GGA-PBE gives CoNiGeSi(110) surface in No. 25 (4.4 Å film) a density of states within about 0.2 eV of the Fermi energy of 0.842 states/eV per atom.

GLLB-SC gives Cd2SSe in R3m a computed E_gap of 1.68 eV.